Calculations on non-crystalline Al0.72B0.17Si0.11O1.555 with r²SCAN (remark: a learned potential made the glass) yield a low-frequency dielectric constant of 7.12. With r2SCAN+rVV10, we obtain for amorphous Si73Al21P6 oxide (remark: a learned potential made the glass) a mass density ρ_m of 2.385 g/cm^3, an elastic modulus (E) of 74.1 GPa, a mean cation coordination number of 4.02, a mean bond length ⟨d⟩ of 1.641 angstrom and a formation energy per atom (E_form) of -2.95 eV atom⁻¹. Calculations on non-crystalline Zn0.46Ga0.23In0.17W0.14O1.48 with r2SCAN with HSE06's shift (remark: a learned potential made the glass) yield a refractive index n at λ = 633 nm of 2.008. Calculations on amorphous Si59Ge28P13 oxide with r2SCAN+rVV10 (remark: a learned potential made the glass) yield a mass density ρ_m of 2.675 g/cm^3, an elastic modulus (E) of 54.2 GPa, a mean cation coordination number of 4.04, a mean bond length ⟨d⟩ of 1.649 angstrom and a formation energy per atom (E_form) of -2.53 eV atom⁻¹. With r2SCAN with HSE06's shift, we obtain for non-crystalline Si0.92Ca0.08O1.92 (remark: a learned potential made the glass) a calculated optical band gap E_g from the Tauc plot of 7.27 eV and a refractive index n at λ = 633 nm of 1.503. Calculations on non-crystalline Al0.42Hf0.36Y0.22O1.68 with r2SCAN with HSE06's shift (remark: a learned potential made the glass) yield a calculated optical band gap E_g from the Tauc plot of 5.80 eV and a refractive index n at λ = 633 nm of 1.919. With a learned potential, we obtain for non-crystalline Ge27Se55.5Te17.5 a ρ_mass of 4.272 g/cm^3, a number density of 29.99 atoms/nm³ and a mean coordination number ⟨r⟩ of 2.558. Calculations on amorphous Hf93Ti7 oxide with r2SCAN+rVV10 (remark: a learned potential made the glass) yield a mass density ρ_m of 9.080 g/cm^3, an elastic modulus (E) of 136 GPa, a mean cation coordination number of 6.36, a mean bond length ⟨d⟩ of 2.097 angstrom and a formation energy per atom (E_form) of -3.69 eV atom⁻¹. Calculations on a-Fe69P20Ta11 with r²SCAN (remark: a learned potential made the glass) yield a mass density ρ_m of 8.628 g/cm^3, a mean coordination of 12.3, a mean bond length ⟨d⟩ of 2.610 angstrom and a formation energy per atom (E_form) of -0.140 eV atom⁻¹. Calculations on non-crystalline B0.63Mg0.23Si0.09P0.05O1.48 with r2SCAN+rVV10 (remark: a learned potential made the glass) yield a mass density ρ_m of 2.255 g/cm^3, an elastic modulus (E) of 48.5 GPa, a mean cation coordination number of 3.68, a mean bond length ⟨d⟩ of 1.622 angstrom and a formation energy per atom (E_form) of -2.65 eV atom⁻¹. With r2SCAN with HSE06's shift, we obtain for non-crystalline Sn0.61Si0.18Ga0.11Zn0.1O1.845 (remark: a learned potential made the glass) a calculated optical band gap E_g from the Tauc plot of 2.65 eV and a refractive index n at λ = 633 nm of 1.946. Calculations on non-crystalline Se29Si9Te62 with r2SCAN+rVV10 (remark: a learned potential made the glass) yield a mass density ρ_m of 5.100 g/cm^3, an elastic modulus (E) of 18.2 GPa, a mean coordination of 2.34, a mean bond length ⟨d⟩ of 2.624 angstrom and a formation energy per atom (E_form) of -0.0116 eV atom⁻¹. Calculations on non-crystalline Zn0.68Sn0.25Ga0.07O1.285 with r2SCAN+rVV10 (remark: a learned potential made the glass) yield a mass density ρ_m of 5.912 g/cm^3, an elastic modulus (E) of 102 GPa, a mean cation coordination number of 4.68, a mean bond length ⟨d⟩ of 2.007 angstrom and a formation energy per atom (E_form) of -1.66 eV atom⁻¹. Calculations on non-crystalline Si0.64Al0.31Ca0.05OxNy (N/(N+O) = 0.58) with r2SCAN+rVV10 (remark: a learned potential made the glass) yield a mass density ρ_m of 2.932 g/cm^3, an elastic modulus (E) of 182 GPa, a mean cation coordination number of 4.19, a mean bond length ⟨d⟩ of 1.808 angstrom and a formation energy per atom (E_form) of -1.91 eV atom⁻¹. With r2SCAN+rVV10, we obtain for non-crystalline La0.34Hf0.31Zr0.25Si0.1O1.83 (remark: a learned potential made the glass) a mass density ρ_m of 6.578 g/cm^3, an elastic modulus (E) of 107 GPa, a mean cation coordination number of 6.35, a mean bond length ⟨d⟩ of 2.235 angstrom and a formation energy per atom (E_form) of -3.66 eV atom⁻¹. With r2SCAN with HSE06's shift, we obtain for non-crystalline Ge34Sb30Te36 (remark: a learned potential made the glass; this method failed a lab check: Tauc gap, between like materials) a calculated optical band gap E_g from the Tauc plot of 0.242 eV.